First-principles data

At the PET-OMat-S (machine-learned potential) level, a freestanding sheet of α-GeSe in Pnma, no. 62 (1 layer) (remark: doubtful: it includes the strain energy of another functional's geometry) shows an enthalpy of formation of -0.2 eV per atom.

According to PBE, tungsten sulfide (WS2) in P6_3/mmc, no. 194 (remark: doubtful: it includes the strain energy of another functional's geometry) has an enthalpy of formation of -0.8 eV per atom. Measurements on it find a formation enthalpy of -62 kcal/mol (298 K).

At the LDA level, a freestanding sheet of Ge2P2Te in P-3m1, no. 164 (1 layer) shows an enthalpy of formation of 0.2 eV per atom.

According to PET-OMat-S (machine-learned potential), gallium aluminum antimonide (Ga2Al3Sb5) in Cm, no. 8 has an enthalpy of formation of -0.1 eV per atom.

At the r2SCAN level, S4Se4Sn3Ti in C2/m, no. 12 shows an enthalpy of formation of -0.7 eV per atom.

At the LDA level, cobalt copper silicide (CoCuSi2) in Pmc2_1, no. 26 (remark: doubtful: it includes the strain energy of another functional's geometry) shows an enthalpy of formation of -0.3 eV per atom.

According to rSCAN, barium strontium chloride (BaSr2Cl6) in P-6, no. 174 (remark: doubtful: it includes the strain energy of another functional's geometry) has an enthalpy of formation of -2.9 eV per atom.

At the revTPSS level, BiSb3Se2Te4 in R3m (remark: doubtful: it includes the strain energy of another functional's geometry) shows an enthalpy of formation of -0.2 eV per atom.

According to rSCAN, O6Si2Sn in C2, no. 5 (remark: doubtful: it includes the strain energy of another functional's geometry) has an enthalpy of formation of -2.5 eV per atom.

At the PBEsol level, PtPdSe4 in P21/c shows an enthalpy of formation of -0.3 eV per atom.

According to SevenNet-l3i5+D3(BJ) (machine-learned potential), BLaN2 in P-1, no. 2 has an enthalpy of formation of -1.5 eV per atom.

According to r2SCAN, Sn4CuAu3 in P-3m1 (remark: doubtful: it includes the strain energy of another functional's geometry) has an enthalpy of formation of -0.1 eV per atom.

According to rev-vdW-DF2, SnGeS2 in Pmc21 has an enthalpy of formation of -0.5 eV per atom.

According to SevenNet-l3i5+D3(BJ) (machine-learned potential), MoSSe in P63mc has an enthalpy of formation of -0.8 eV per atom.

According to r2SCAN, magnesium zinc hafnium oxide (MgZnHf2O6) in R3, no. 146 (remark: doubtful: it includes the strain energy of another functional's geometry) has an enthalpy of formation of -3.1 eV per atom.

According to MACE-MPA-0 (machine-learned potential), Sr2HfZrS5O in Cm has an enthalpy of formation of -2.0 eV per atom.